Calculated properties

When a free-standing ZrO2 slab (parent phase: polar orthorhombic Pca21, orientation: (110), cation layers: 8) (polar axis ∥ c, biaxial strain ε = -1.5%, uncapped) is calculated with r2SCAN+rVV10 (remark: not checked against measurements), the average metal–oxygen bond distance for surface O bonded to 2 cations is 2.01 Å, the average net atomic charge (Bader) of surface oxygen with 2 cation neighbors is -1.26 e, the average metal–oxygen bond distance for surface O bonded to 3 cations is 2.10 Å and the average net atomic charge (Bader) of surface oxygen with 3 cation neighbors is -1.31 e.
We ran r2SCAN+rVV10 on an unsupported ultrathin film of rutile-phase TiO2 (P42/mnm) consisting of 4 cation planes parallel to (110) (biaxially strained by +2%, no adsorbates) (remark: not checked against measurements) and found that its average metal–oxygen bond distance for surface O bonded to 2 cations is 1.82 Å, its average net atomic charge (Bader) of surface oxygen with 2 cation neighbors is -1.03 e, its average metal–oxygen bond distance for surface O bonded to 3 cations is 2.01 Å and its average net atomic charge (Bader) of surface oxygen with 3 cation neighbors is -1.21 e.